1. Mg2CoPtSb2 [P-4m2]: LDA (remark: doubtful: it includes the strain energy of another functional's geometry) energy of mixing from MgCoSb and MgPtSb in the F-43m structure -4.444 meV/atom